compound	symmetry	method	remark	energy of mixing from ZrNi4Ga and ZrCu4Ga in the F-43m structure [meV/atom]
ZrCuNi3Ga	R3m	WC	doubtful: it includes the strain energy of another functional's geometry	-6.956